[PBEsol ΔSCF on r2SCAN+rVV10 geometries] amorphous Al2O3 with 7.2 F per nm², surface Al atom (bonded to 4 O, and to Cl of the adsorbate; 3.1 Å below the adsorbate-free surface's top heavy atom) beside reacted HfCl4 (split into Cl3Hf (on F and O) and Cl (on Al)), coverage 0.90 per nm² (remark: its lab check passed, but had no case like this; one small patch, and a learned potential made the glass; the surface is metastable, as it has a lower form; other products may be lower): binding energy offset of the aluminum 2p3/2 photoemission peak from the substrate's own peak = -0.34 eV
[RPBE ΔSCF on r2SCAN+rVV10 geometries] bare RuAl(110) surface, Al atom (in C2H6Al; bonded to 2 C, and to 2 Ru of the surface) of reacted AlMe2Cl (split into C2H6Al (on Ru) and Cl (on Al and Ru)), adsorbed at a surface density of 1.00 × 10¹⁴ per cm² (remark: not checked against measurements; other products may be lower): shift in Al 2p3/2 binding energy from that of Al bonded to 2 C and Cl in gas-phase dimethylaluminum chloride (DMAC), after adding the surface's pre-adsorption work function = -3.11 eV
[PBEsol ΔSCF on r2SCAN+rVV10 geometries] bare AlN(10-10) surface, surface Al atom (bonded to 3 N, and to N of the adsorbate; 0.1 Å below the adsorbate-free surface's top heavy atom) beside intact adsorbed N2, adsorbed at a surface density of 1.08 × 10¹⁴ per cm² (remark: its lab check passed, but had no case like this): binding energy offset of the aluminum 2p3/2 photoemission peak from the substrate's own peak = 0.81 eV
[RPBE ΔSCF on r2SCAN+rVV10 geometries] bare NiAl(110), surface Al atom (bonded to 6 Ni and 2 Al, and to O of the adsorbate; 0.2 Å above the adsorbate-free surface's top heavy atom) beside reacted MoOCl4 (split into Cl3MoO (on Al and Ni) and Cl (on Al and Ni)), coverage 1.08 per nm² (remark: its lab check passed, but had no case like this; other products may be lower): binding energy offset of the aluminum 2p3/2 photoemission peak from the substrate's own peak = 0.49 eV